compound & symmetry & system & method & average strain perpendicular to the loading direction [%] \\
\hline
rhombohedral In5NP4 & R3m & under uniaxial strain of -1.5% in the [0001] direction & DFT (r2SCAN) & 0.387 \\
Sb2Se2Te & R3m & +2.4% uniaxial strain along [1-100] & r2SCAN+D3(BJ) & -0.764 \\
rhombohedral BaSrSe2O6 & R-3 & under uniaxial strain of +1% in the [1-100] direction & DFT (r2SCAN) & -0.453 \\
hcp ruthenium & P6_3/mmc & under uniaxial strain of +3% in the [11-20] direction & DFT (r2SCAN) & -0.686 \\
tetragonal Na2GeMoN4 & I-4 & under uniaxial strain of -1.6% in the [001] direction & DFT (r2SCAN) & 0.564 \\
tetragonal Ti2Pt2NiCuAl2 & P-4m2 & under uniaxial strain of -3% in the [001] direction & DFT-PBEsol & 1.443 \\
rhombohedral GeSbSe3 & R-3 & under uniaxial strain of -0.5% in the [1-100] direction & r2SCAN+D3(BJ) & 0.159 \\
anti-La2O3-type Mg3Sb2 & - & under uniaxial strain of +1.5% in the [0001] direction & DFT (r2SCAN) & -0.251 \\
β-InSe & P63/mmc & -1% uniaxial strain along [1-100] & HSE06+D3 & 0.183 \\
1T-TiSe2 & P-3m1 & +1.2% uniaxial strain along [1-100] & r2SCAN+D3(BJ) & -0.303 \\
delafossite copper gallium oxide & - & under uniaxial strain of +1.6% in the [0001] direction & DFT (r2SCAN) & -0.450 \\
tetragonal ordered Al0.5In0.5O & I4mm & under uniaxial strain of -2% in the [110] direction & DFT (r2SCAN) & 0.330 \\